Compound	Symmetry	System	Theory	Remark	Result
Sc4RuCu2Ga(10-10)	#166	5.3 Å thin film	DFT (r2SCAN)	-	density of states within about 0.2 eV of the Fermi level 0.672 states/eV per atom
Sn3GeSi2(010)	#8	hydrogen-terminated film, 6.4 Å thick	HISS	-	calculated smallest direct gap 2.163 eV
Sc2Ni12P7	#174	Ta_Sc defect (15-fold site), 1-in-4 replacement	hybrid DFT (HSE06)	-	substitution energy 1.79 eV
Hf5Co4Zn	#123	-	hybrid DFT (HSE06)	doubtful: it includes the strain energy of another functional's geometry	energy of formation -0.44 eV per atom
ScAu2Al	#225	-	hybrid DFT (HSE06)	-	density of states within about 0.4 eV of the Fermi level 0.339 states/eV per atom
Sn6Se4S	C2	-	PET-OMAD-S (machine-learned potential)	-	volume 25.6 Å³ per atom
Cu2CdHg3Ga2Se8	C2	-	DFT-PBEsol	-	volume 25.0 Å³ per atom
CaAl2B2O7	#155	Sn_Al defect, 1-in-8 replacement	vdW-DF-cx	-	calculated widest gap near the Fermi level 2.541 eV; calculated gap between filled and empty levels 0.707 eV
TiSnS4(001)	#14	6.1 Å thin film	DFT (LDA)	-	surface energy 0.07 J/m²
Au12Ag3Ga	#123	-	DFT (r2SCAN)	-	density of states within about 0.4 eV of the Fermi level 0.301 states/eV per atom
Y5SnS4	I4/m	(110) surface, 12.5 Å film	DFT (r2SCAN)	-	mean distance to the nearest neighbour 2.695 Å; distance between the film's outermost nuclei 11.71 Å; shortest distance between two atoms 2.578 Å
NiAu3As8	R-3	neutral Au vacancy, 24-atom cell	SCAN+rVV10	-	density of states within about 0.4 eV of the Fermi level 0.376 states/eV per atom
BaPdNiGa(11-20)	#160	4.3 Å thin film	DFT (LDA)	doubtful: it includes the strain energy of another functional's geometry	surface energy 1.27 J/m²
Ga3AlAs4	#25	-	DFT-PBEsol	-	lattice constant a 4.025 Å; lattice constant b 8.055 Å; lattice constant c 5.678 Å
La2AsSb(11-20)	#194	6.6 Å thin film	hybrid DFT (HSE06)	-	electron affinity 3.29 eV
CrRu2Co	#123	neutral Va_Co defect, supercell size: 32 atoms	DFT-PBEsol	doubtful	net spin moment of the cell 0.923 μB
Sr4YSe5	#87	neutral Va_Se defect (next to 4 Sr and 2 Y), supercell size: 30 atoms	DFT (LDA)	-	density of states within about 0.4 eV of the Fermi level 0.323 states/eV per atom
RuRh3	P63/mmc	(0001) surface, 8.6 Å film	HISS	-	work function 5.13 eV
Cd3AsI3	#6	neutral Va_As defect, supercell size: 28 atoms	HISS	-	calculated widest gap near the Fermi level 1.065 eV; calculated gap between filled and empty levels 0.469 eV; net spin moment of the cell 1 μB; largest spin moment on one atom 0.101 μB
Ti2Ni2Cu2InAl	#115	neutral Va_Ti defect (8-fold site), supercell size: 32 atoms	HSEsol	-	density of states within about 0.4 eV of the Fermi level 0.406 states/eV per atom
Tl2Cu2GeTe4	#42	-	HISS	doubtful	hole mass (harmonic mean over directions) 0.363 m_e
ZrRuNiIn	#216	-	MACE-MPA-0 (machine-learned potential)	-	bulk modulus 147 GPa
In5Ga3Te8	#139	neutral In_Te defect (next to 1 Ga and 5 In), 32-atom cell, chemical potentials of the pure elements	hybrid DFT (HSE06)	doubtful: it includes the strain energy of another functional's geometry	defect formation energy 0.99 eV
Sc2Ga3AlN6	#12	C_N defect (next to 2 Al, 1 Ga and 3 Sc), 1-in-18 replacement	N12	-	calculated widest gap near the Fermi level 1.278 eV; calculated gap between filled and empty levels 0.000 eV
Mg2ZrTiN4	#10	Si_N defect (next to 3 Mg, 1 Ti and 2 Zr), 1-in-16 replacement	DFT (r2SCAN)	-	lattice constant a 5.475 Å; lattice constant b 3.196 Å; lattice constant c 5.454 Å; mean distance from the doped site to its 6 nearest neighbours 2.451 Å; change in volume per atom 6.212 %
LaCuHf2N4	#63	P_N defect (next to 4 Hf), 1-in-16 replacement	hybrid DFT (HSE06)	-	substitution energy 1.65 eV
Rh4Co(11-20)	#166	6.6 Å thin film	r²SCAN+rVV10	-	work function 4.47 eV
GeTe	-	sheet	DFT (LDA)	doubtful	ionization potential 5.64 eV
PbCdZn2Se4	I-4	(100) surface, 9.2 Å film	DFT-PBEsol	-	electron affinity 3.56 eV
InBP2	#156	-	DFT (r2SCAN)	-	volume 18.2 Å³ per atom
RhZn2Ga(0001)	#194	7.9 Å thin film	DFT (LDA)	-	work function 4.53 eV
HfNb2Cr2N5	#160	Co_Cr defect (site 1 of 2), 1-in-8 replacement	DFT (r2SCAN)	-	lattice constant a 3.083 Å; lattice constant c 37.46 Å; mean distance from the doped site to its 6 nearest neighbours 2.205 Å; change in volume per atom 0.522 %